Calculated properties

GGA-PBEsol run on CaCu₅ [No. 191], point defect Y_Ca, on 1 of 6 sublattice sites finished: density of states N(E) averaged over approximately E_F ± 0.4 eV = 0.412 states/eV per atom
GGA-PBEsol run on Ca₄Sb₂Se(112̄0) [No. 187], d_slab = 9.9 Å finished: calculated energy gap = 0.00 eV